PBEsol+D3(BJ) gives rhombohedral MgAgI3 (space group R-3) an average electron effective mass of 0.24 m_e.

r²SCAN gives triclinic ordered Cd0.5Zn0.5SiSb1.5P0.5 (space group P1) an average electron effective mass of 0.20 m_e.

GAM gives monoclinic RbFeTe2 (space group C2/c) an average electron effective mass of 2.02 m_e.

HSE06 predicts that MgHg2STe2 (space group P3m1) has an average electron effective mass of 0.07 m_e.

OFR2 predicts that tetragonal ordered MgS0.8Te0.2 (space group I-4) has an average electron effective mass of 0.24 m_e.

MGGAC predicts that AlAsO4 (space group P21) has an average electron effective mass of 0.56 m_e.

BEEF-vdW predicts that monoclinic ordered CuAl0.5Ga0.5I4 (space group C2) has an average electron effective mass of 0.80 m_e.

LAK predicts that tetragonal PbCd3Se4 (space group I-42m) has an average electron effective mass of 0.48 m_e.

GGA-PBEsol gives tetragonal Pb4MgS3Se2 (space group I4mm) an average electron effective mass of 0.25 m_e.

HSE06 predicts that YAsO3 (space group R3m) has an average electron effective mass of 0.85 m_e.

r²SCAN gives Ga2Al2PSb3 (space group Fmm2) an average electron effective mass of 0.14 m_e.

GGA-PBEsol gives Pb2SrS3 (space group P-3m1) an average electron effective mass of 0.22 m_e.

SCAN predicts that tetragonal Zn3Se2Te (space group I-4m2) has an average electron effective mass of 0.11 m_e.

r²SCAN+rVV10 gives orthorhombic In3B2P3As2 (space group Imm2) (remark: doubtful: the gap is so narrow that the bands may be inverted) an average electron effective mass of 0.12 m_e.

GGA-PBEsol gives AgAlSnTe4 (space group I-4) an average electron effective mass of 0.32 m_e.

LDA gives monoclinic CaSnI4 (space group C2/m) an average electron effective mass of 0.39 m_e.